1. Pd4PtZn3 (space group Pmmm): r2SCAN plasma energy 5.27 eV, rms band velocity at the Fermi level 7.21 ×10⁵ m/s, ρ_0 × λ 13.3 ×10⁻¹⁶ Ω m², lowest Drude plasma frequency 4.68 eV, ω_p,max 6.04 eV, resistivity–mean free path product along the best axis 10.6 ×10⁻¹⁶ Ω m²
2. cubic GaRhRuMn (space group F-43m): r2SCAN plasma energy 3.53 eV, rms band velocity at the Fermi level 3.58 ×10⁵ m/s, ρ_0 × λ 15.1 ×10⁻¹⁶ Ω m²
3. tetragonal Ir4RhSc5 (space group P4/mmm): r2SCAN plasma energy 3.25 eV, rms band velocity at the Fermi level 5.81 ×10⁵ m/s, ρ_0 × λ 31.0 ×10⁻¹⁶ Ω m², lowest Drude plasma frequency 3.05 eV, ω_p,max 3.63 eV, resistivity–mean free path product along the best axis 24.7 ×10⁻¹⁶ Ω m²
4. trigonal Ga2Ir2MgSc (space group P-3m1): r2SCAN plasma energy 4.45 eV, rms band velocity at the Fermi level 7.31 ×10⁵ m/s, ρ_0 × λ 19.5 ×10⁻¹⁶ Ω m², lowest Drude plasma frequency 3.33 eV, ω_p,max 4.91 eV, resistivity–mean free path product along the best axis 16.3 ×10⁻¹⁶ Ω m²
5. monoclinic ZrInNiS3 (space group P21/m): r2SCAN plasma energy 1.47 eV, rms band velocity at the Fermi level 2.42 ×10⁵ m/s, ρ_0 × λ 56.6 ×10⁻¹⁶ Ω m², lowest Drude plasma frequency 0.60 eV, ω_p,max 2.32 eV, resistivity–mean free path product along the best axis 23.4 ×10⁻¹⁶ Ω m²
6. tetragonal Pd5TaP (space group P4/mmm): r2SCAN plasma energy 2.79 eV, rms band velocity at the Fermi level 2.78 ×10⁵ m/s, ρ_0 × λ 19.3 ×10⁻¹⁶ Ω m², lowest Drude plasma frequency 2.68 eV, ω_p,max 2.84 eV, resistivity–mean free path product along the best axis 18.1 ×10⁻¹⁶ Ω m²
7. hexagonal Zn7Mg12Ba2 (space group P-6): r2SCAN plasma energy 3.85 eV, rms band velocity at the Fermi level 5.74 ×10⁵ m/s, ρ_0 × λ 20.3 ×10⁻¹⁶ Ω m², lowest Drude plasma frequency 3.01 eV, ω_p,max 5.12 eV, resistivity–mean free path product along the best axis 11.8 ×10⁻¹⁶ Ω m²
8. Nd2RhSi3 (space group P6/mmm): r2SCAN plasma energy 2.99 eV, rms band velocity at the Fermi level 3.95 ×10⁵ m/s, ρ_0 × λ 24.6 ×10⁻¹⁶ Ω m², lowest Drude plasma frequency 2.96 eV, ω_p,max 3.05 eV, resistivity–mean free path product along the best axis 23.0 ×10⁻¹⁶ Ω m²
9. tetragonal Pt2La2Sr (space group P4/mbm): r2SCAN plasma energy 2.79 eV, rms band velocity at the Fermi level 3.16 ×10⁵ m/s, ρ_0 × λ 22.0 ×10⁻¹⁶ Ω m², lowest Drude plasma frequency 2.73 eV, ω_p,max 2.82 eV, resistivity–mean free path product along the best axis 21.8 ×10⁻¹⁶ Ω m²
10. tetragonal Au4Mg4Ba (space group P42/nmc): r2SCAN plasma energy 4.26 eV, rms band velocity at the Fermi level 6.57 ×10⁵ m/s, ρ_0 × λ 19.1 ×10⁻¹⁶ Ω m², lowest Drude plasma frequency 4.19 eV, ω_p,max 4.30 eV, resistivity–mean free path product along the best axis 18.8 ×10⁻¹⁶ Ω m²
11. orthorhombic GaSc3N (space group Cmcm): r2SCAN plasma energy 2.47 eV, rms band velocity at the Fermi level 2.91 ×10⁵ m/s, ρ_0 × λ 31.2 ×10⁻¹⁶ Ω m², lowest Drude plasma frequency 0.71 eV, ω_p,max 4.08 eV, resistivity–mean free path product along the best axis 13.1 ×10⁻¹⁶ Ω m²
12. tetragonal IrLa2 (space group P42/mnm): r2SCAN plasma energy 2.84 eV, rms band velocity at the Fermi level 3.72 ×10⁵ m/s, ρ_0 × λ 24.0 ×10⁻¹⁶ Ω m², lowest Drude plasma frequency 2.54 eV, ω_p,max 2.98 eV, resistivity–mean free path product along the best axis 22.4 ×10⁻¹⁶ Ω m²
13. hexagonal Pt3LiB (space group P-62m): r2SCAN plasma energy 5.07 eV, rms band velocity at the Fermi level 6.42 ×10⁵ m/s, ρ_0 × λ 13.3 ×10⁻¹⁶ Ω m², lowest Drude plasma frequency 3.38 eV, ω_p,max 7.36 eV, resistivity–mean free path product along the best axis 6.26 ×10⁻¹⁶ Ω m²
14. rhombohedral Ni4MgSc3 (space group R-3m): r2SCAN plasma energy 5.47 eV, rms band velocity at the Fermi level 5.24 ×10⁵ m/s, ρ_0 × λ 8.91 ×10⁻¹⁶ Ω m², lowest Drude plasma frequency 5.42 eV, ω_p,max 5.50 eV, resistivity–mean free path product along the best axis 8.82 ×10⁻¹⁶ Ω m²
15. Zr2Co2Au (space group P4/mbm): r2SCAN plasma energy 3.06 eV, rms band velocity at the Fermi level 3.07 ×10⁵ m/s, ρ_0 × λ 17.1 ×10⁻¹⁶ Ω m², lowest Drude plasma frequency 2.92 eV, ω_p,max 3.32 eV, resistivity–mean free path product along the best axis 15.2 ×10⁻¹⁶ Ω m²
16. tetragonal Ni2GdGeSi (space group I4mm): r2SCAN plasma energy 4.49 eV, rms band velocity at the Fermi level 4.24 ×10⁵ m/s, ρ_0 × λ 11.6 ×10⁻¹⁶ Ω m², lowest Drude plasma frequency 4.28 eV, ω_p,max 4.87 eV, resistivity–mean free path product along the best axis 10.9 ×10⁻¹⁶ Ω m²
17. orthorhombic AlScB4 (space group Cmmm): r2SCAN plasma energy 4.32 eV, rms band velocity at the Fermi level 6.93 ×10⁵ m/s, ρ_0 × λ 19.6 ×10⁻¹⁶ Ω m², lowest Drude plasma frequency 3.33 eV, ω_p,max 5.82 eV, resistivity–mean free path product along the best axis 11.4 ×10⁻¹⁶ Ω m²
18. Sc6GeSe2S3 (space group C2/m): r2SCAN plasma energy 3.87 eV, rms band velocity at the Fermi level 4.90 ×10⁵ m/s, ρ_0 × λ 17.2 ×10⁻¹⁶ Ω m², lowest Drude plasma frequency 3.66 eV, ω_p,max 4.01 eV, resistivity–mean free path product along the best axis 16.3 ×10⁻¹⁶ Ω m²
19. NiAs-type zirconium monotelluride: r2SCAN plasma energy 2.76 eV, rms band velocity at the Fermi level 4.26 ×10⁵ m/s, ρ_0 × λ 32.2 ×10⁻¹⁶ Ω m², lowest Drude plasma frequency 2.74 eV, ω_p,max 2.80 eV, resistivity–mean free path product along the best axis 32.1 ×10⁻¹⁶ Ω m²
20. cubic InRh2Mg (space group Fm-3m): r2SCAN plasma energy 5.62 eV, rms band velocity at the Fermi level 7.66 ×10⁵ m/s, ρ_0 × λ 12.5 ×10⁻¹⁶ Ω m²
21. monoclinic MnTi4Hf (space group C2/m): r2SCAN plasma energy 2.73 eV, rms band velocity at the Fermi level 2.60 ×10⁵ m/s, ρ_0 × λ 18.3 ×10⁻¹⁶ Ω m², lowest Drude plasma frequency 2.41 eV, ω_p,max 3.23 eV, resistivity–mean free path product along the best axis 13.6 ×10⁻¹⁶ Ω m²
22. tetragonal Zn4AuPd5 (space group P4/mmm): r2SCAN plasma energy 6.73 eV, rms band velocity at the Fermi level 10.5 ×10⁵ m/s, ρ_0 × λ 12.0 ×10⁻¹⁶ Ω m², lowest Drude plasma frequency 6.35 eV, ω_p,max 7.45 eV, resistivity–mean free path product along the best axis 10.2 ×10⁻¹⁶ Ω m²
23. Ti6Ga2As (space group P-62m): r2SCAN plasma energy 2.94 eV, rms band velocity at the Fermi level 2.67 ×10⁵ m/s, ρ_0 × λ 15.8 ×10⁻¹⁶ Ω m², lowest Drude plasma frequency 1.73 eV, ω_p,max 4.47 eV, resistivity–mean free path product along the best axis 7.20 ×10⁻¹⁶ Ω m²
24. tetragonal In2PdRhBa (space group P4/nmm): r2SCAN plasma energy 3.97 eV, rms band velocity at the Fermi level 5.07 ×10⁵ m/s, ρ_0 × λ 16.7 ×10⁻¹⁶ Ω m², lowest Drude plasma frequency 3.00 eV, ω_p,max 4.37 eV, resistivity–mean free path product along the best axis 14.1 ×10⁻¹⁶ Ω m²
25. hexagonal CoYP (space group P63/mmc): r2SCAN plasma energy 4.32 eV, rms band velocity at the Fermi level 4.69 ×10⁵ m/s, ρ_0 × λ 13.1 ×10⁻¹⁶ Ω m², lowest Drude plasma frequency 1.82 eV, ω_p,max 5.13 eV, resistivity–mean free path product along the best axis 9.42 ×10⁻¹⁶ Ω m²
26. Ni4Pd (space group Immm): r2SCAN plasma energy 6.54 eV, rms band velocity at the Fermi level 3.99 ×10⁵ m/s, ρ_0 × λ 6.00 ×10⁻¹⁶ Ω m², lowest Drude plasma frequency 6.28 eV, ω_p,max 6.91 eV, resistivity–mean free path product along the best axis 5.06 ×10⁻¹⁶ Ω m²
27. Zr2CoH5 (space group P4/ncc): r2SCAN plasma energy 2.80 eV, rms band velocity at the Fermi level 3.55 ×10⁵ m/s, ρ_0 × λ 23.2 ×10⁻¹⁶ Ω m², lowest Drude plasma frequency 2.64 eV, ω_p,max 3.10 eV, resistivity–mean free path product along the best axis 19.6 ×10⁻¹⁶ Ω m²
28. MgFe6Ge6 (space group P6/mmm): r2SCAN plasma energy 1.86 eV, rms band velocity at the Fermi level 2.80 ×10⁵ m/s, ρ_0 × λ 42.1 ×10⁻¹⁶ Ω m², lowest Drude plasma frequency 1.74 eV, ω_p,max 1.92 eV, resistivity–mean free path product along the best axis 39.5 ×10⁻¹⁶ Ω m²
29. monoclinic HgLa2C2 (space group C2/c): r2SCAN plasma energy 2.23 eV, rms band velocity at the Fermi level 3.61 ×10⁵ m/s, ρ_0 × λ 38.6 ×10⁻¹⁶ Ω m², lowest Drude plasma frequency 2.06 eV, ω_p,max 2.36 eV, resistivity–mean free path product along the best axis 37.2 ×10⁻¹⁶ Ω m²
30. tetragonal In2Pd8Se (space group P4/mmm): r2SCAN plasma energy 2.96 eV, rms band velocity at the Fermi level 4.36 ×10⁵ m/s, ρ_0 × λ 28.2 ×10⁻¹⁶ Ω m², lowest Drude plasma frequency 2.86 eV, ω_p,max 3.01 eV, resistivity–mean free path product along the best axis 24.7 ×10⁻¹⁶ Ω m²
31. hexagonal AgPd5Y3 (space group P63/mcm): r2SCAN plasma energy 4.30 eV, rms band velocity at the Fermi level 5.68 ×10⁵ m/s, ρ_0 × λ 16.1 ×10⁻¹⁶ Ω m², lowest Drude plasma frequency 4.16 eV, ω_p,max 4.57 eV, resistivity–mean free path product along the best axis 14.5 ×10⁻¹⁶ Ω m²
32. monoclinic NiHf2Ge2 (space group C2/m): r2SCAN plasma energy 2.75 eV, rms band velocity at the Fermi level 2.91 ×10⁵ m/s, ρ_0 × λ 23.8 ×10⁻¹⁶ Ω m², lowest Drude plasma frequency 2.63 eV, ω_p,max 2.96 eV, resistivity–mean free path product along the best axis 21.5 ×10⁻¹⁶ Ω m²